| compound | symmetry | case | functional | remark | result |
|---|---|---|---|---|---|
| Cl_Si at the (103)[010] symmetric tilt grain boundary in C11b WSi2 | - | areal solute density 1/1.00 nm⁻² | RPBE | not checked against measurements | segregation energy at the most stable site, relative to a substitutional site in bulk WSi2 (negative = favorable segregation) -1.40 eV |
| antiparallel bilayer of boron phosphide on WS2 in AbA Ac stacking | - | stacking listed bottom to top, anions in uppercase, layers strained to a common in-plane lattice constant | optB86b-vdW | not checked against measurements | Δφ (electrostatic potential in vacuum, above minus below) 100.4 mV |
| clean 2×1-reconstructed Si(001) surface | - | band of the Si-C stretch of CH3 bonded to Si (mixed with the wag of SiH2 bonded to C and Ge; one mode per cell) at the reacting site after the step SiH3CH3(g) → SiH2CH3* + H* (at neighbouring atoms of two dimers in one row (bare Si and bare Ge)), cell area 2.4 nm² | r²SCAN+rVV10 | the product may have lower forms | bond length averaged over the stretching bonds 1.871 angstrom; axial component of the bond's Cartesian interatomic force constant 14.1 eV/Å²; weight of the assigned motion in the band 63 % |
| bcc Mo(001) / fcc Rh(001) junction | - | stack given from the bottom upwards, 10:13 matched surface cells, coherency strain up to 1.4%, azimuthal misorientation 15° between successive crystals' close-packed rows | r2SCAN | this method missed its lab check; an idealized interface; it has moments that may be an artifact | Wad of the Mo/Rh interface with Mo below 4.85 J m-2 |
| the gas-phase reaction TaI5 + H2S → TaI4(SH) + HI | - | - | transition-state theory on PBE0-D3(BJ) | not checked against measurements; the saddle lies below the separated products; the barrier from the reactants' complex may be much higher | log10 of the pseudo-first-order rate constant in s⁻¹ at 100 Pa of co-reactant and 200 °C 1.0; log10 of the pseudo-first-order rate constant in s⁻¹ at 100 Pa of co-reactant and 300 °C 1.2; log10 of the pseudo-first-order rate constant in s⁻¹ at 100 Pa of co-reactant and 400 °C 1.4 |
| CH3C(CH2)NH adspecies on the Si termination of NiSi2(111) | - | - | optB88-vdW//rev-vdW-DF2 | the same calculation in rev-vdW-DF2 missed its lab check | formation energy referenced to gas-phase CH4, NH3 and H2 1.99 eV |
| wurtzite GaN alloyed with Sc at 25% of the cation sites | - | (0001) film, -2% biaxial strain, Ga36Sc12N48 SQS cell, homogeneous polarization switching via the h-BN-like structure | r²SCAN+rVV10 | - | transition-state cell volume normalised by the number of cation sites 22.87 Å^3; transition-state c/a ratio 1.609; computed energy band gap (at the transition state) 2.68 eV |
| Te-site In in free-standing 2H-MoTe2 single layer | - | - | dielectric-dependent range-separated hybrid r²SCAN | such values missed their lab check | transition level ε(+/0) measured from the VBM 0.38 eV; transition level ε(+/0) measured down from the CBM 1.52 eV; ε(+1/0) vs. vacuum -5.02 eV; transition level ε(0/−) measured from the VBM 1.28 eV; transition level ε(0/−) measured down from the CBM 0.62 eV; ε(0/-1) vs. vacuum -4.12 eV |
| InGaZnO4 in the amorphous phase | - | Ga atom (bonded to 6 O; 3.82 Å from the defect) at interstitial H (charge -1; as a hydroxyl; nearest metals Ga at 2.3 Å, Ga at 2.4 Å, Ga at 2.7 Å, Zn at 2.7 Å and Zn at 2.7 Å) | HSE06 on r²SCAN geometries | such values missed their lab check; a learned potential made the glass; the structure isn't a minimum in HSE06; it may ionize in a larger cell; metals trap two of the electrons, and in HSE06 such forms are almost never as stable as charge +1; includes a lasting rearrangement of the glass | gallium-71 quadrupolar coupling C_Q -16.3 MHz |
| SiCl4-adsorbed hydroxylated bixbyite Y2O3 (111) surface, 3.1 bridging OH groups/nm² | - | coverage 0.52 per nm², reacted: split into SiCl3 (on O and Y) and Cl (on Y), 1 Si-Cl bond opened | RPBE-D3//r²SCAN+rVV10 | not checked against measurements; other products may be lower | adsorption energy of the reacted state relative to the gas-phase molecule (negative if exothermic) -3.32 eV |
| Rh | Fm-3m | migration of the N interstitial | PBEsol + harmonic transition-state theory on rescaled r²SCAN geometries and vibrations | the same calculation in r2SCAN missed its lab check on diffusivities | log₁₀ D (D in m²/s) at 100 °C -25.6; log₁₀ D (D in m²/s) at 400 °C -17.0; log₁₀ D (D in m²/s) at 800 °C -13.0; diffusion activation energy Q (from the slope of the Arrhenius plot at 400 °C) 1.42 eV; log10 of the diffusion pre-exponential factor D0 (m²/s) at 400 °C -6.3 |
| a shorted capacitor of wurtzite Al0.67Sc0.33N (0001) between Ru(0001) electrodes | - | 6 cation planes thick, ordered alloy with zigzag chains of the rarer cation, hcp Ru strained to fit the film, abrupt single-domain model | RPBE on r²SCAN+rVV10 geometries | the same calculation in r2SCAN+rVV10 missed its lab check; the film is so thin that its interfaces distort its middle; includes any change in the interface's bonding | change in the interfacial barrier EC − EF on ferroelectric switching (P away from minus toward the electrode) -0.48 eV |
| diamond-cubic Ge | Fd-3m | Al on Ge's site | r2SCAN | - | Bader charge of the Al atom in charge state -1 1.95 e |
| bare Cu(111) | - | tricarbonyl(2,3-dimethylbutadiene)ruthenium adsorbed on a full inhibitor layer of butanethiol (bound by BuSH → C4H9S* + ½ H2; 6.1 per nm²), less one molecule per cell,, 1.48 nm² cell | rev-vdW-DF2//r²SCAN+rVV10 | not checked against measurements | adsorption energy for molecular (undissociated) adsorption, negative if favorable -0.52 eV |
| SiC | F-43m | screw-oriented perfect dislocation, Burgers vector 1/2⟨110⟩, line along ⟨110⟩, core structure: glide set, reconstructed with a double period, dipole array with cores 15 Å apart | r2SCAN | not checked against measurements | Ec at r0 = b 1.019 eV/Å; E/L (core + elastic) 1.999 eV/Å; Kb²/4π 0.899 eV/Å; dislocation excess volume per unit length 2.1 Å³/Å |
| Ta adatom on bcc Mo(100), one per surface cell | - | cell cross-section parallel to the surface: 159 Å² | LAK + Boltzmann transport | the same calculation in r2SCAN missed its lab check; the bare face reconstructs in this cell | degree of diffuse electron scattering, 1 - p (0 when purely specular) 0.717; thickness-normalised excess resistivity Δρ·d for one surface of a thick film 9.64 μΩ cm nm; diffuse-scattering cross-section of a single defect 13.3 Å²; Δ(ρd) at 1 defect/nm², relative to the clean surface 1.79 μΩ cm nm |
| a-Ga-Zn-O (cation ratio Ga:Zn = 5:1) | - | Ga atom (bonded to 5 O at 1.77 to 2.15 Å), defect-free, melt-quenched sample 1 | LAK on r²SCAN geometries | such values missed their lab check; a learned potential made the glass | gallium-71 quadrupolar coupling C_Q 20.4 MHz |
| e + AlH(SH) → SH + AlH+ + 2e (dissociative ionization, gas phase) | - | - | B2GP-PLYP-D3(BJ)//ωB97X-D3(BJ) | not checked against measurements | 0 K thermochemical threshold energy 10.75 eV |
| H2O2-mediated oxidation of the Si–Si bond of SiH(GeH3)2-SiH3 (a molecular model of SiGe) in water | - | one-step oxidation, [etchant] = 1 M, 3 extra explicit H2O | ωB97M-V/C-PCM//B3LYP-D4 | this method missed its lab check; the change with temperature is unreliable | log10 of the per-bond transition state theory rate in s⁻¹ at 80 °C in 1 M etchant -10.4 |
| cobalt silicide CoSi2 | - | close-packed ledge of type A, with a fourfold microfacet, on (111)-oriented surfaces, fluorite structure, unreconstructed, terrace ending in a whole Si-Co-Si layer, one layer high, from the vicinal (112) surface with terraces 8.7 Å wide, second lowest-energy edge termination in PBEsol at midway chemical potentials, whose least coordinated atom is Si with 5 neighbours, stoichiometric, for the Si atom with 9 neighbours within 2.76 Å | PBEsol | - | displacement u⊥ from the bulk lattice site (normal to the vicinal plane, positive outwards) 0.03 angstrom; average bond length change relative to bulk -0.8 % |
| β-Si3N4(0001) with 6.0 × 10¹⁴ NH2/cm² and 6.0 × 10¹⁴ NH/cm² | - | etch step (*N)2(*NH)Si(SH) + HF(g) + H2O(g) → (*N)2(*NH)SiF + H2O(g) + H2S(g) (HF replacing SH, with H2O as the proton's relay), 1.50 nm² surface cell | HSE06-D3(BJ)//r²SCAN+rVV10 with a CCSD(T) cluster correction | not checked against measurements | reaction energy from separated reactants to separated products -0.85 eV; final-state energy relative to the separated reactants (products still adsorbed) -1.47 eV; combined desorption energy of the two volatile products 0.62 eV |
| an isolated pair of neutral P and Mn atoms | - | lowest electronic state found, relative to the separate atoms | scalar-relativistic r²SCAN | not checked against measurements | E_int at R = 1.1 Å 37.84 eV; E_int at R = 1.2 Å 24.02 eV; E_int at R = 1.3 Å 14.91 eV; E_int at R = 1.4 Å 8.733 eV; E_int at R = 1.5 Å 4.590 eV; E_int at R = 1.6 Å 1.846 eV |
| gaseous Mo(allyl)(CO)⁺ | - | quintet, cation of: (allyl)(carbonyl)molybdenum | B2GP-PLYP-D3(BJ)//ωB97X-D3(BJ) | a ground state's spin is unsure | Eel(S = 1) − Eel(S = 2) -0.03 eV |
| Zn/Hf co-substituted wurtzite AlN with cation-site fractions of 8.33% Zn and 8.33% Hf | - | (0001) layer biaxially strained by -3%, one quasi-random Al40Zn4Hf4N48 structure, one polar domain | r²SCAN+rVV10 | not checked against measurements | stress-form piezoelectric constant (e33) 1.24 C m⁻²; stress-form piezoelectric constant (e31) -0.83 C m⁻²; stress-form piezoelectric constant (e15) -0.55 C m⁻²; effective piezoelectric stress coefficient e31,f of a clamped film -1.21 C m⁻² |